We ran r²SCAN ΔSCF on r²SCAN+rVV10 geometries on a surface Hf atom (bonded to 6 O, and to F of the adsorbate; 1.1 Å below the adsorbate-free surface's top heavy atom) beside intact adsorbed XeF2 on hydroxylated m-HfO₂(001) at a bridging OH coverage of 7.6 nm⁻² (θ = 0.95 nm⁻²) (remark: its lab check passed, but had no case like this; its calibration, in a metal, may not carry over; at best metastable, as a reacted form is lower; less sure for a transition metal in a compound) and found that its Hf 4f7/2 core ionization energy (relative to the vacuum level of the surface with no adsorbate, calibrated using one experimental peak) is 21.44 eV.